First-principles data

Q: What does rev-vdW-DF2//r²SCAN+rVV10 give for the reaction Ru(dmbd)(CO)3 → Ru(dmbd)(CO)2* + CO* (Ru(dmbd)(CO)3 = tricarbonyl(2,3-dimethylbutadiene)ruthenium) at a full inhibitor layer of bis(dimethylamino)dimethylsilane (bound by SiMe2(NMe2)2 → SiC6H17N2* + ½ H2; 1.9 per nm²) on Ru(0001) (clean surface) (1.57 nm² supercell) (remark: not checked against measurements; the inhibitors move aside, over an unknown barrier)?
A: The ΔE_r for forming the adsorbed products from the non-interacting reactants is -1.84 eV.

Task: estimate the LDA on r²SCAN+rVV10 geometries result for an unsupported 8-cation-layer HfO2 (111) slab cleaved from the monoclinic P21/c phase (unpassivated) (remark: not checked against measurements).
Answer: γ_surf (mean of both faces) 1.65 J/m^2, energy with respect to the bulk monoclinic (P21/c) phase 311.8 meV per cation and size of the vacuum-level shift from one face to the other 0.00 eV

Q: What does r2SCAN give for the Cl-Sb pair (Cl_i–Sb_Si) in diamond cubic elemental silicon (Fd-3m, cubic) (μ_tot(q = +2) = 0 μB, μ_tot(q = +1) = 1 μB) (remark: one charge is never the lowest (negative U); the pair isn't bound at some charges; this method missed its lab check)?
A: The ε(+2/+1) − E_v is 0.41 eV and the E_c − ε(+2/+1) is 0.37 eV.

Task: estimate the HSE06 (partly with r²SCAN force constants) + T-matrix and Boltzmann transport result for S replacing C (S_C) in 4H-carborundum (4H, hex. C lattice site, uncharged, 1E+20 defects/cc) (remark: the same calculation in r2SCAN missed its lab check; from a small supercell, whose images affect the defect strongly).
Answer: κ_lat perpendicular to c at 300 K 269 W/(m K) and c-axis lattice thermal conductivity κ_L at 300 K 241 W/(m K)

Task: estimate the r2SCAN result for Ni replacing Ta (Ni_Ta) in tantalum(IV) carbide (Fm-3m, cubic).
Answer: Bader charge on Ni 0.48 e, local magnetic moment on Ni 0.0 μ_B, Ω_rel -0.1 Å³ and shortest Ni-C interatomic distance 1.98 Å

Task: estimate the HSE06 on r²SCAN+rVV10 geometries result for magnesium-doped wurtzite ZnO (16.7% of cation sites) (ε = +2% (biaxial), (0001) film, Zn40Mg8O48 SQS supercell, collective wurtzite-to-wurtzite inversion via the layered-hexagonal geometry).
Answer: calculated electronic band gap (at the transition state) 3.30 eV

Q: What does r²SCAN with HSE06 band edges give for Ti replacing Y (Ti_Y) in Al3 N4 Y1 (Cm, monoclinic) (atomically ordered alloy) (remark: a further charge may be stable; this method missed its lab check)?
A: The q_max (stable charge states) is 1 e and the lowest value of q among the stable charge states is 0.00 e.

Task: estimate the HSE06 result for Al on Si's site in Si2CN4 (Aea2) (remark: a lower state may be missing; not checked against measurements).
Answer: zero-phonon energy for electron capture at a centre of charge 0 5.19 eV, relaxation energy E_rel (electron capture, initial charge 0) 0.58 eV, mean energy of the phonons coupled to electron capture by a center of charge 0 90 meV, lower bound on the HR factor for electron capture at charge 0 6.4, classical barrier for electron capture by multiphonon emission at a center of charge 0 9.25 eV and PL band maximum ħω_max for radiative capture of a CBM electron in charge state 0 4.61 eV

Task: estimate the RPBE//r²SCAN+rVV10 result for the reaction Al* + 3 F* + C2H6(g) → Al vacancy + AlF2(C2H5)(g) + HF(g) at a top Al atom (originally bonded to 5 F) on α-AlF3(01-12) at its fivefold site (1.92 nm² cell) (remark: r2SCAN+rVV10 missed its lab check on which materials etch).
Answer: net reaction energy per atom removed 4.98 eV

Q: What does r²SCAN+rVV10 give for gallium-doped wurtzite Al0.67Sc0.33N (8.33% of cation sites) (ε = -3% (biaxial), (0001) film, Al28Sc16Ga4N48 SQS supercell, collective wurtzite-to-wurtzite inversion via the layered-hexagonal geometry)?
A: The half of the polarisation reversal 2P_s along the c-axis is 129.6 μC/cm², the mean anion displacement relative to the cations is 1.256 Å and the average dynamical charge per anion along the switching path is -2.91 e.

Q: What does r²SCAN+rVV10 give for polar orthorhombic (Pca21) ZrO2 ((101) layer biaxially strained by +1%)?
A: The Bader charge of Zr (average) is 2.69 e and the Bader charge of O (average) is -1.35 e.

Q: What does HSE06-D3(BJ)//r²SCAN+rVV10 give for the reaction Ru(tmm)(CO)3 → Ru(tmm)(CO)2* + CO (Ru(tmm)(CO)3 = tricarbonyl(trimethylenemethane)ruthenium) at a full inhibitor layer of 1,2,4-triazole (bound by triazole + NH2* → C2H2N3* + NH3; 3.4 per nm²) on amorphous Si3N4 with 4.3 NH2 and 4.3 NH per nm² (1.16 nm² cell) (remark: not checked against measurements; a higher saddle may lie on the way; its edge-sharing tetrahedra may be unusually reactive; one patch of a glass that a learned potential made; the slab has a lower form)?
A: The surface reaction barrier starting from the adsorbed state is 2.02 eV.

Q: What does r2SCAN give for an O atom (bonded to 3 In; 2.59 Å from the defect) at an O vacancy (charge +2; the missing O was bonded to 3 In; nearest metals In at 2.1 Å, In at 2.6 Å, In at 3.4 Å, In at 3.5 Å and In at 3.5 Å) in amorphous ternary oxide containing indium and zinc in a mole ratio of 2 to 1 (remark: not checked against measurements; a learned potential made the glass; without the cell's charged background, about 0.2 eV higher per unit of positive charge; with the core hole its sign may differ)?
A: The initial-state oxygen 1s core-electron binding energy minus its mean value in the film without defects is -0.02 eV and the initial-state contribution to the O 1s binding energy shift, referenced to the same atom with no defect present is 0.19 eV.

Task: estimate the r2SCAN result for an O atom (bonded to 3 In; 3.35 Å from the defect) at interstitial H (charge -1; as a hydroxyl; nearest metals Zn at 2.5 Å, In at 2.7 Å, In at 2.7 Å, Ga at 2.9 Å and Ga at 3.6 Å) in InGaZnO4 (amorphous, low density, 4.75 g/cm³) (remark: such values missed their lab check; a learned potential made the glass; it may ionize in a larger cell; metals trap two of the electrons, and in HSE06 such forms are almost never as stable as charge +1).
Answer: oxygen-17 quadrupolar coupling C_Q 5.68 MHz and η (EFG) 0.26

Q: What does ωB97M-V//ωB97X-D3(BJ) give for gaseous RuCl2(CO)3⁺ (cation of: tricarbonyldichlororuthenium)?
A: The ground-state spin multiplicity (2S + 1) is 2.

Q: What does r²SCAN with HSE06 band edges give for Zr replacing Mg (Zr_Mg) in rutile magnesium difluoride (remark: an unsure finite-size correction; such peaks were too low in GaN)?
A: The peak photon energy emitted if hole capture by the +1 charge state is radiative is 3.49 eV.